Simulation summary

hexagonal SrY4Si3O13 (space group #173) by r2SCAN meta-GGA => electron effective mass m_n* (density of states) 6.8 m_e, conduction band effective density of states N_c at 300 K 4.5e+20 cm⁻³, energy distance from the lowest conduction band to the next 0.00 eV, hole effective mass 4.1 m_e, density-of-states mass m_d* for holes 7.3 m_e, hole effective density of states (Nv) at 300 K 5e+20 cm⁻³
tetragonal SnF4 (tin(IV) fluoride) (space group #88) by r2SCAN with spin–orbit coupling => spin-orbit-induced spin splitting in the valence band 0.00 meV, linear-in-k valence-band spin-splitting parameter 0.00 eV Å, conduction-band spin splitting 0.00 meV, conduction-band spin-splitting constant α 0.00 eV Å
TlTaSi3O9 (space group P-6c2) by HSE06 hybrid DFT => computed E_gap 5.69 eV
orthorhombic Ba-Mg-Au compound BaMg2Au3 (space group #63) by r2SCAN meta-GGA => Ba 5d partial density of states at the Fermi level per eV per Ba atom 0.82, Au 5d partial density of states at the Fermi level per eV per Au atom 0.043